Cu3Ir3S8 (space group R-3m); r²SCAN; shear modulus 38 GPa; Young's modulus 103 GPa
Hg7Cd8TaTe8Se8 (space group P1, no. 1); HSE06; calculated band gap 0.00 eV
CsDyZnSe3 (space group Cmcm, no. 63); r2SCAN+rVV10; density 5.61 g/cm³; energy above competing phases -27 meV/atom [experiment: density = 5.59 g/cm³ (orthorhombic, 153 K, X-ray density from lattice parameters)]
Hf2CoIn (space group Fm-3m, no. 225), (210) slab; r2SCAN+rVV10; surface energy 2.10 J/m²
liberite (Li2BeSiO4); r²SCAN; density 2.71 g/cm³; energy above competing phases -37 meV/atom; cohesive energy 5.69 eV/atom [experiment: density = 2.69 g/cm³ (liberite, from X-ray cell)]
PdBi (space group P63/mmc, no. 194); r²SCAN; bulk modulus 100 GPa
Sc15W16MoN48 (space group P1, no. 1); r2SCANh; volume 11.5 Å³ per atom
K6PdSi2 (space group R-3m, no. 166); r²SCAN; net moment 0.00 μB per atom
KTh2V3O12 (space group C2/c); r2SCAN+U; energy of formation -3.05 eV per atom
LuCoC2 (space group Amm2, no. 38), (111) slab; RPA, on RPBE's structures; adsorption energy of CO in the RPA -1.96 eV
TlPO3 (space group P-421c); HSE06; calculated least direct gap 4.59 eV
L12-ordered AgAu3; r2SCAN+rVV10; density 16.95 g/cm³; energy above competing phases -11 meV/atom; cohesive energy 3.71 eV/atom; states at Fermi level 0.26 per eV per atom